When the (v_Ga–Ca_Ga) defect complex in beta-gallium oxide in C2/m, no. 12 is calculated with HSE (remark: Ca_Ga–v_Ga(0) can rearrange into a lower defect; Ca_Ga–v_Ga can rearrange into a lower defect), the net spin moment (charge 0) is 2 μB.
We ran HSE on the (C_O–C_O) defect complex in monoclinic hafnium oxide (remark: a level of C_O–C_O may be missing) and found that its net spin moment (charge +2) is 0 μB, its net spin moment (charge +1) is 1 μB, its net spin moment (charge 0) is 0 μB, its net spin moment (charge -1) is 1 μB, its net spin moment (charge -2) is 0 μB and its net spin moment (charge -4) is 0 μB.
We ran HSE on the (Al_Y–Al_Y) defect complex in cubic yttrium oxide in Ia3̄, no. 206 and found that its net spin moment (charge +1) is 1 μB, its net spin moment (charge 0) is 0 μB and its net spin moment (charge -1) is 1 μB.
When the (Al_Ga–Al_Ga) defect complex in gallium nitride is calculated with HSE, the net spin moment (charge 0) is 0 μB.